According to r2SCAN on HSE06 geometries, a Be-on-Si substitution neighboring a Sc-on-Si substitution in 4H-SiC (4H polytype, charge 0, spin 1/2, on the quasi-cubic site of Si and the quasi-cubic site of Si, about C1 symmetry, nucleus: Si with 3 C at 1.81 to 1.83 Å, 2.93 Å from the atom with the most spin) (remark: the isotropic part lacks core polarization) has an isotropic part of the ²⁹Si hyperfine tensor of -15.7 MHz and a ²⁹Si dipolar hyperfine coupling T (A∥ = a$_{iso}$ + 2T) of -6.38 MHz.
At the r2SCAN on HSE06 geometries level, substitutional W in c-Si (charge -1, spin 1/2, about D2d symmetry, nucleus: Si with 3 Si at 2.35 to 2.36 Å and 1 W at 2.41 Å, 2.41 Å from the atom with the most spin, mean of 4 alike) (remark: the isotropic part lacks core polarization) shows an isotropic part of the ²⁹Si hyperfine tensor of 35.4 MHz and a ²⁹Si dipolar hyperfine coupling T (A∥ = a$_{iso}$ + 2T) of 0.24 MHz.
According to r2SCAN on HSE06 geometries, a S-on-O substitution neighboring interstitial H in quartz (SiO$_{2}$) in P3$_{2}$21 (charge 0, spin 1/2, about C1 symmetry, nucleus: Si with 3 O at 1.60 to 1.61 Å and 1 S at 2.08 Å, 2.91 Å from the atom with the most spin) (remark: this charge is never the stable one; the isotropic part lacks core polarization) has an isotropic part of the ²⁹Si hyperfine tensor of -7.72 MHz and a ²⁹Si dipolar hyperfine coupling T (A∥ = a$_{iso}$ + 2T) of -1.87 MHz.
According to r2SCAN on HSE06 geometries, a vanadium-on-Si substitution in beta-Si$_{3}$N$_{4}$ (charge 0, spin 1/2, about Cs symmetry, nucleus: Si with 4 N at 1.71 to 1.74 Å, 3.01 Å from the atom with the most spin) (remark: the isotropic part lacks core polarization) has an isotropic part of the ²⁹Si hyperfine tensor of -29.4 MHz and a ²⁹Si dipolar hyperfine coupling T (A∥ = a$_{iso}$ + 2T) of -1.66 MHz.
At the DD-PBE0 on HSE06 geometries level, a Pd-on-Si substitution in zinc-blende SiGe (an ordered alloy, charge +1, spin 1/2, about C3v symmetry, nucleus: Si with 4 Ge at 2.40 Å, 5.99 Å from the atom with the most spin, mean of 3 alike) (remark: sensitive to the k-mesh; the isotropic part lacks core polarization) shows an isotropic part of the ²⁹Si hyperfine tensor of -7.65 MHz and a ²⁹Si dipolar hyperfine coupling T (A∥ = a$_{iso}$ + 2T) of -1.91 MHz.